Calculated properties

At the r²SCAN level, Ga on Al's site near the interface of amorphous Al2O3 on amorphous InGa3Zn2O8 (4.8 Å into the amorphous Al2O3 from interface 2, at a site bonded to 5 O) (remark: one site in one model; shallow levels aren't counted) shows a stable charge state q for any E_F in the a-InGa3Zn2O8 gap of 0.00 e.